Simulation summary

[HSE06 on r2SCAN geometries] non-crystalline In-Ga oxide of metal composition In:Ga = 1:1, O atom (bonded to 2 In and 1 Ga; 3.99 Å from the defect) at interstitial H (charge +1; as a hydroxyl; nearest metals Ga at 2.4 Å, In at 2.6 Å, In at 2.6 Å, In at 2.7 Å and In at 2.9 Å) (remark: such values missed their lab check; a learned potential made the glass): electric quadrupole coupling constant C_Q of the O-17 nucleus = 5.69 MHz
[TASK on r2SCAN geometries] InAs (F-43m) with Hf replacing 3.12% of the In atoms (5.6×10²⁰ cm⁻³), ordered doping with neutral centers, lattice parameters constrained to undoped r2SCAN+rVV10 values, excluding spin-orbit coupling (remark: the same calculation in HSE06 missed its lab check; the band is ill-defined, so it's taken as rigid; the sampled k-points may miss some valleys; dopant states pin the Fermi level, so the carrier count is an estimate): Fermi level position with respect to the valence band edge (EF − Ev) = 1.756 eV, increase in the optical absorption threshold energy = 1.157 eV
[TASK on r2SCAN geometries] GaAs (F-43m) with Y replacing 3.12% of the Ga atoms (6.9×10²⁰ cm⁻³), periodically repeated neutral dopants, lattice constants fixed at the undoped r2SCAN values, no SOC (remark: not checked against measurements): calculated host bandgap before doping = 1.550 eV, calculated energy gap between the highest occupied and lowest unoccupied bands of the doped cell on the k-point mesh = 1.616 eV
[HISS] substitutional C on an O site with added H near the amorphous HfO2/amorphous InGaZn4O7 interface, z = 0.2 Å into amorphous HfO2, with z = 0 at interface 1 (remark: one site in one model; a metastable level in HSE06; the glass itself may hold the carrier; its depth differs with its charge; the same calculation in HSE06 missed its lab check): 0/-1 trap level above the valence band edge of amorphous InGaZn4O7 = 2.78 eV
[RPBE] near-interface V_O for SiO2 on the polar c-plane faces of 4H-SiC, 3.5 Å into the amorphous SiO2 from interface 1, the Si face, (0001), of 4H-SiC against SiO2, total charge 0, reaction: Si-Si + NH3 → Si-NH2 + H-Si (remark: one path at one site in one model; the bonds that change differ from those named; not checked against measurements): initial-state energy, EIS, with the lone neutral site and NH3 in the gas phase as the energy zero = 0.18 eV, formation energy of the final state from the neutral site and gas-phase NH3 = 0.28 eV
[r2SCAN-D4//ωB97X-D3(BJ)] an intermediate of the gas-phase ligand exchange NiCp(NO) + AlH3 → NiH(NO) + AlH2Cp, singlet, with both the old and the new bonds (remark: not checked against measurements; spin-contaminated): enthalpy relative to the separated reactants at 298 K = -40.1 kJ/mol
[r2SCAN with semicore states] non-crystalline In-Ga oxide of metal composition In:Ga = 1:5, O atom (bonded to 3 Ga at 1.88 to 2.18 Å), quenched, defect-free, sample ID 4 (remark: such values missed their lab check; a learned potential made the glass): electric quadrupole coupling constant C_Q of the O-17 nucleus = 4.17 MHz
[r2SCAN+rVV10] non-crystalline SiOₓ of composition x = 1.75 (Si40O70 cell), reaction Si-Si + H2 → Si-H + H-Si of one molecule with one Si-Si bond, selected typical bond: 2.35 Å, target Si coordination: 3 O and 1 Si, leaving Si coordination: 3 O and 1 Si, angles to the bond at the leaving atom: 105°, 112°, 116° (remark: the glass is a bond-switching model; other bonds change too): zero-point energy (ZPE) contribution to the transition state energy, referenced to the isolated molecule and the empty glass = 0.15 eV
[transition-state theory on HSE06-D3(BJ)//r2SCAN+rVV10] hydroxylated α-cristobalite SiO2(101) (single silanols, 4.9 OH/nm²), reaction O-H* + SiMe4 → O-SiMe3* + CH4 (first ligand exchange), lateral cell size 1.63 nm² (remark: r2SCAN+rVV10 missed its lab check on barriers): log10 of the rate constant (s⁻¹) for reaction from the adsorbed state at 300 °C = -5.3, log10 of the rate constant (s⁻¹) for reaction from the adsorbed state at 400 °C = -2.9
[RPBE + defect scattering theory] Pd2Al3 (space group P-3m1), O at a vacancy of Pd near Pd on Al's site, replacing one 2d Al atom (remark: not checked against measurements): Δρ0,avg/c in the dilute limit = 27.8 μΩ cm per at.%
[r2SCAN+rVV10//rev-vdW-DF2] SiHCl2(ads) → SiCl2(ads) + H(ads) on the Rh(100) surface (remark: not checked against measurements): reaction energy with each species adsorbed separately = -0.81 eV
[r2SCAN+rVV10] otherwise H-covered Si(001)-2×1, gain peak (mostly the Si-H stretch of SiH bonded to three Si) in the infrared difference spectrum (after less before, reacting groups only, field normal to the surface, 20 cm-1 line width) of the step BH3(g) → BH2* + H* (at neighbouring atoms of two dimers in one row (bare Si and bare Si)), 2.4 nm² cell (remark: not checked against measurements; the product may have lower forms): integrated absorption intensity A gained per cell, as for one IR line of equal height = 11 km/mol